SCAN+rVV10 predicts that a neutral Cd vacancy (site 3 of 3) in Cd3Hg3SeTe5 (P1) (24-atom cell, from the pure elements) (remark: doubtful: it includes the strain energy of another functional's geometry) has a defect formation energy of 2.45 eV.
PBEsol predicts that a neutral In vacancy in Ca3PdIn3Ge2 (P31m) (27-atom cell) has a mean density of states in a window of roughly ±0.4 eV centred on E$_{F}$ of 0.424 states/eV per atom.
HSE12s predicts that the (110) surface of MgZrPtAg (F-43m) (9.3 Å film) (remark: doubtful: it includes the strain energy of another functional's geometry) has a surface energy per unit area of 1.24 J/m^2.
AM05 predicts that Ga3Al3B2P8 (R3m) has a calculated maximum bandgap in the neighbourhood of the Fermi energy of 0.749 eV and a calculated HOMO-LUMO gap of 0.749 eV.
HSE06 predicts that the (10-10) surface of La6GaSb2 (P-62m) (22.1 Å film) has a work function of 2.88 eV.
HSE06 predicts that an AlGeO$_{3}$(11-20) slab (No. 162) (9.7 Å thick layer) has a calculated bandgap of 3.96 eV.
r2SCAN predicts that V substituting for Ni in ilmenite NiTiO3 (R-3) (1 in 8) has a substitution energy of -2.39 eV.
HSE06+D3(BJ) gives TaNiTe$_{2}$ (No. 53) (remark: doubtful: it includes the strain energy of another functional's geometry) a ΔE$_{f}$ of -0.46 eV atom⁻¹.
AM05 gives Co$_{6}$BGe$_{2}$ (No. 189) a mean density of states in a window of roughly ±0.4 eV centred on E$_{F}$ of 1.238 states/eV per atom, a spin polarisation near the Fermi level of -55.47 % and a largest local magnetic moment (spin contribution) of 1.038 μ_B.
PBEsol predicts that aluminum-site indium (In$_{Al}$) in VMoMnFeAl (No. 160) (sublattice concentration 1/7) has a mean density of states in a window of roughly ±0.4 eV centred on E$_{F}$ of 0.674 states/eV per atom.
PET-OMat-S (machine-learned potential) gives ScPdCu$_{2}$Ni$_{2}$ (No. 44) an atomic volume of 13.3 Å3/atom.
HSE06 predicts that a PbAl$_{2}$TiO$_{6}$(0 0 1) slab (No. 15) (11.1 Å thick layer) has a surface energy per unit area of 0.97 J/m^2.
r2SCAN gives I substituting for Se (site 1 of 3) in MgZr4Se8 (C2/m) (1 in 16) a mean density of states in a window of roughly ±0.4 eV centred on E$_{F}$ of 0.397 states/eV per atom.
r2SCAN predicts that a Ta$_{4}$WMo$_{5}$(1 1 0) slab (No. 123) (4.5 Å thick layer) has a surface energy per unit area of 3.03 J/m^2.
PET-OMat-S (machine-learned potential) predicts that FeNbGe2 (P4/nmm) has an atomic volume of 15.5 Å3/atom.
r2SCAN gives ZrTi2Ni4Ge4 (Imm2) a mean density of states in a window of roughly ±0.4 eV centred on E$_{F}$ of 0.494 states/eV per atom and a mixing energy relative to Zr$_{3}$Ni$_{4}$Ge$_{4}$ and Ti$_{3}$Ni$_{4}$Ge$_{4}$ in the Immm structure of 13.92 meV per atom.
LDA predicts that a neutral sulfur vacancy (V$_{S}$) (4-fold site) in MgMnBi$_{2}$S$_{4}$Cl$_{2}$ (No. 12) (simulation box of 30 atoms) (remark: not the ground state) has a net spin magnetization integrated over the cell of 15 μ_B and a largest local magnetic moment (spin contribution) of 4.658 μ_B.
r2SCAN predicts that Hf2ZrGeO8 (I-42m) has a lattice parameter a of 4.983 angstrom and a cell length c of 10.45 angstrom.
LDA gives tantalum-site scandium (Sc$_{Ta}$) (site 1 of 2) in TiTa$_{2}$NbC$_{4}$ (No. 99) (sublattice concentration 1/8) a mean density of states in a window of roughly ±0.4 eV centred on E$_{F}$ of 0.296 states/eV per atom.
r2SCAN predicts that Nb$_{2}$Mo$_{3}$Si$_{10}$ (No. 69) has a mean density of states in a window of roughly ±0.4 eV centred on E$_{F}$ of 0.228 states/eV per atom.
PBEsol+D3(BJ) predicts that gallium-site cadmium (Cd$_{Ga}$) in Mg$_{5}$Ga$_{2}$ (No. 15) (sublattice concentration 1/8) (remark: doubtful: it includes the strain energy of another functional's geometry) has a substitution energy of 0.35 eV.
optB88-vdW gives a HfTaC$_{2}$(0 0 1) slab (No. 129) (9.0 Å thick layer) a work function of 3.60 eV.
HSE06 gives scandium-site lanthanum (La$_{Sc}$) in ScTaAl$_{4}$ (No. 216) (sublattice concentration 1/4) a substitution energy of 1.28 eV.
r2SCAN gives a (001)-cut slab of BaCuSe$_{2}$ (thickness: approx. 9 Å, indexing: ordered cell) a mean density of states in a window of roughly ±0.2 eV centred on E$_{F}$ of 0.309 states/eV per atom.